Calculated properties

Compound  Symmetry  System  Method  Remark  Surface energy γ [J/m2]
InGaPSb  P3m1  (11-20) surface, 8.5 Å film  SevenNet-l3i5 (machine-learned potential)  -  0.2
HfTaO4  R-3m, rhombohedral  (11-20) facet, film 5.3 angstroms in thickness  SevenNet-l3i5 (machine-learned potential)  -  1.3
vacancy-ordered double perovskite cesium hexabromoplatinate  -  (1 1 0) facet, film 7.5 angstroms in thickness  PET-OMat-S (machine-learned potential)  -  0.1
RuFe2Ni  P4/mmm, tetragonal  (1 1 0) facet, film 6.3 angstroms in thickness  PBE  doubtful: it includes the strain energy of another functional's geometry  2.3
strontium subnitride (Sr2N)  R-3m, rhombohedral  (11-20) facet, film 9.5 angstroms in thickness  PBE  doubtful: it includes the strain energy of another functional's geometry  0.6
IrSbS  Pmn21  (100) surface, 9.6 Å film  LDA  -  1.7
AuSn3  P4/mmm, tetragonal  (1 1 0) facet, film 4.2 angstroms in thickness  PBEsol  -  0.6
rock salt scandium nitride  Fm-3m, cubic  (1 1 0) facet, film 9.5 angstroms in thickness  MACE-MPA-0 (machine-learned potential)  -  2.5
zinc metasilicate (ZnSiO3)  C2/m, monoclinic  (1 0 0) facet, film 11.8 angstroms in thickness  PBE  doubtful: it includes the strain energy of another functional's geometry  1.4
SrCaSi  Pnma  (010) surface, 4.9 Å film  PBE  doubtful: it includes the strain energy of another functional's geometry  0.5
Ta2Ga3  P4/m, tetragonal  (1 0 0) facet, film 9.6 angstroms in thickness  PBE  -  1.5
W2Mo  Fmmm, orthorhombic  (0 0 1) facet, film 13.4 angstroms in thickness  PBE  doubtful: it includes the strain energy of another functional's geometry  3.1